DFT results

W$_4$PtCuAl$_{10}$ (space group Fmmm, no. 69), Ge$_{Al}$ (next to 6 Al, 1 Cu, 1 Pt and 4 W), 1 in 20 by r2SCAN+SOC → electronic density of states near the Fermi level (within about 0.4 eV) 0.245 states/eV per atom
Ac$_2$Cu$_2$O$_5$ (space group C2/m, no. 12) by r2SCAN → formation energy -2.33 eV/atom
In5Sn6 (space group C2/m), (110) surface, 10.8 Å film by LDA → workfunction 4.30 eV
SrPt$_2$In$_2$ (space group C2/m, no. 12) by MACE-MPA-0 (machine-learned potential) → mean atomic volume 24.8 Å^3/atom
Ag3Cu (space group P4/mmm), (110) surface, 8.0 Å film by optB86b-vdW (remark: doubtful) → electronic density of states near the Fermi level (within about 0.2 eV) 0.364 states/eV per atom
Sc$_2$Fe$_2$CSn$_2$ (010) (space group C2/m, no. 12), 8.4 Å film by PBEsol → electronic density of states near the Fermi level (within about 0.2 eV) 0.699 states/eV per atom, spin polarization near the Fermi level -4.87 %, largest local magnetic moment (spin contribution) 1.407 μ_B
Sr$_3$Au$_2$Sn$_2$ (space group C2/m, no. 12) by PBEsol (remark: without LO-TO splitting) → highest-frequency Γ mode without LO–TO splitting 156 cm^-1
Ta2Pd3 (space group I4/mmm), (110) surface, 6.0 Å film by HSE06 → workfunction 4.31 eV
TiNi3Zn2 (space group P4/mmm), (110) surface, 7.7 Å film by MACE-MPA-0 (machine-learned potential) → surface formation energy 1.57 J m-2
HfTi$_3$P$_5$ (space group Cm, no. 8) by r2SCAN → electronic density of states near the Fermi level (within about 0.4 eV) 0.367 states/eV per atom, ΔH$_{mix}$ relative to Ti$_4$P$_5$ (I4/m) and Hf$_4$P$_5$ (I4/m) 16.76 meV/atom
Ta$_3$W (space group P4/mmm, no. 123) by EAM (force field) → mean atomic volume 17.3 Å^3/atom
CaRhAl5 (space group P4/mmm), Pb substituting for Al (12-fold site), 1 in 20 by LDA → electronic density of states near the Fermi level (within about 0.4 eV) 0.322 states/eV per atom
Hf$_3$PtCu$_2$Zn$_3$ (space group P$\bar{6}$2m, no. 189) by SG4 → electronic density of states near the Fermi level (within about 0.4 eV) 0.715 states/eV per atom
CsRb$_2$Au$_3$Sb$_2$ (space group C2/m, no. 12) by HSE06 → optical absorption threshold at 10 per micron 2.167 eV, reflectance at 589 nm 37.24 %, refractive index at 589 nm 4.097, extinction coefficient at 589 nm 0.368, refractive index at 193 nm 1.278, extinction coefficient at 193 nm 1.444
CrCu$_8$ (110) (space group I4/mmm, no. 139), 10.8 Å film by HSE06 (remark: doubtful: the result may have an error that comes from the set-up or the analysis) → largest local magnetic moment (spin contribution) 3.770 μ_B
Zr$_2$B (11$\bar{2}$0) (space group R3m, no. 160), 9.5 Å film by HSE06 → calculated E$_{gap}$ 0.00 eV
CrPt5 (space group P4/mmm) by HSE06 → electronic density of states near the Fermi level (within about 0.2 eV) 0.656 states/eV per atom, spin polarization near the Fermi level 49.24 %, largest local magnetic moment (spin contribution) 3.265 μ_B
manganese distannide (space group I4/mcm, no. 140) by PBEsol+DMFT → largest lasting magnetic moment of any d shell in the paramagnetic regime 3.000 μ_B, largest unscreened (instantaneous) d-shell local moment 3.285 μ_B
Sr$_5$Bi$_3$ (space group P6$_3$/mcm, no. 193) by HSE06 → electronic density of states near the Fermi level (within about 0.4 eV) 0.236 states/eV per atom
K$_2$AuBr$_4$ (space group P4/mmm, no. 123) by PBEsol → bulk modulus K 13 GPa
Ag$_2$V$_3$S$_6$Te (space group P$\bar{6}$2m, no. 189), Zn$_{Ag}$, 1 in 6 by HSE12 → electronic density of states near the Fermi level (within about 0.4 eV) 0.230 states/eV per atom
Sr$_2$LaTe$_3$ (11$\bar{2}$0) (space group P$\bar{3}$m1, no. 164), 9.2 Å film by r2SCAN+SOC (remark: doubtful: it includes the strain energy of another functional's geometry) → surface formation energy 0.68 J m-2
In$_7$Te (space group Fm$\bar{3}$m, no. 225) by HSE06 → electronic density of states near the Fermi level (within about 0.4 eV) 0.396 states/eV per atom
K$_2$HSBr (space group P2$_1$/m, no. 11) by HSE06 → calculated widest DOS gap near the Fermi level E$_F$ 4.551 eV, calculated HOMO-LUMO energy gap ΔE$_{HL}$ 4.551 eV
YMn2Si2 (space group I4/mmm) by HSE12 → magnetic moment per atom 1.41 μ_B/atom
CsNaTiO$_3$ (space group Cmcm, no. 63), vanadium on the titanium site, 1 in 8 by r2SCAN → M$_{tot}$ per cell 1 μ_B, largest local magnetic moment (spin contribution) 0.773 μ_B
LaAt$_3$ (space group Cmcm, no. 63) by PET-MAD-S 1.6+D3(BJ) (machine-learned potential) → formation energy -1.62 eV/atom
Ti$_3$Sn (space group I4/mmm, no. 139), vanadium on the titanium site (site 1 of 2), 1 in 27 by r2SCAN (remark: doubtful: the cells may be in different spin or electronic states, so their differences needn't come from the stated change) → lattice constant a 4.060 Å, lattice parameter c 8.751 Å, doped-site bond distance d$_{avg}$, averaged over the 12 nearest neighbours 2.928 Å, relative change in mean atomic volume 0.490 %
Sc$_2$FeCo$_3$ (10$\bar{1}$0) (space group P6$_3$/mmc, no. 194), 12.6 Å film by PBEsol → magnetic moment per atom 0.73 μ_B/atom
LaIrO5 (space group C2/c), N substituting for O (site 1 of 3), 5% N by HSE06 → electronic density of states near the Fermi level (within about 0.4 eV) 0.021 states/eV per atom, spin polarization near the Fermi level 60.31 %, M$_{tot}$ per cell 5 μ_B, largest local magnetic moment (spin contribution) 0.771 μ_B
InAl$_2$P$_3$ (space group Cc, no. 9) by WC → calculated E$_{gap}$ 1.52 eV
Co$_2$PtNi$_2$Al$_3$ (space group Cmmm, no. 65), neutral Co$_{Al}$ (8-fold site), 32-atom cell by PBEsol → electronic density of states near the Fermi level (within about 0.4 eV) 0.922 states/eV per atom, spin polarization near the Fermi level -16.34 %, M$_{tot}$ per cell 5.101 μ_B, largest local magnetic moment (spin contribution) 1.554 μ_B